r2SCAN run on MgAl2SnN4 in I-42m, (111) surface (remark: may be polar) finished: surface energy = 2.49 J/m2
the Wannier-Mott model (on r2SCAN's masses and permittivity) run on Mg2GaSbN4 in Pc (remark: by the Wannier-Mott model) finished: calculated binding energy of the exciton that the optical gap counts = 0.08 eV
r2SCAN run on GaCo3Mn2 in Cmmm finished: net moment = 0.00 μB/atom
r2SCAN run on kagome Sn2Fe3 (0001) surface (remark: perhaps lowered by a distortion) finished: surface energy = 0.93 J/m2
r2SCAN run on Al3NiHf2 (02-21) surface in R-3m finished: work function = 4.06 eV
r2SCAN+U run on VTi2O5 in Cmcm finished: bulk modulus = 190 GPa
r2SCAN+rVV10 run on Mg3Te2S (11-20) surface in P3m1 finished: surface energy = 0.43 J/m2
r2SCAN run on FeB-type TiSi in Pnma, (001) surface finished: surface energy = 2.00 J/m2
AMSET (on r2SCAN's bands) run on Ra3Bi2O6 in I4/mmm finished: mobility of electrons in the cell = 13.6 cm²/(V s), mobility of holes in the cell = 72.6 cm²/(V s)
HSE06 run on Tl2Ge2Se5 in C2/c finished: calculated band gap = 2.12 eV; vs experimental value: Tl2Ge2Se5 (monoclinic): band gap 2.0 eV
r2SCAN run on Pd2Li3H4 in C2/m finished: density = 4.71 g/cm³, energy above competing phases = 40 meV/atom, cohesive energy = 2.87 eV/atom, states at Fermi level = 0.10 per eV per atom
diffusion Monte Carlo on cohesion (with LDA's fixed nodes, against r2SCAN) run on Be2BaSi2O7 in Pmn21 finished: correction by diffusion Monte Carlo to the cohesive energy = -0.07 eV per atom